tin cadmium telluride SnCdTe<sub>2</sub> in R-3m, no. 166, (11-20) facet, 6.7-Å-thick slab | MACE-MPA-0 (machine-learned potential) | surface energy: 0.30 J/m²
Cd2ZnS3 in P3m1, (11-20) surface, 8.1 Å film | DFT (PBEsol) | electron affinity: 4.26 eV
tantalum carbide TaC in F-43m, no. 216 | DFT (PBE) | lattice constant a: 4.833 Å | density: 11.36 g/cm³ | mean distance to the nearest neighbour: 2.093 Å | mean distance from Ta to its 4 nearest neighbours: 2.093 Å [experimental value: TaC (rock salt, Fm-3m): density 14800 kg/m³]
zinc-blende GaAs, lead at the gallium position (Pb<sub>Ga</sub>), 1/16 substitution | DFT (PBE) (remark: doubtful: it includes the strain energy of another functional's geometry) | substitution energy: 1.66 eV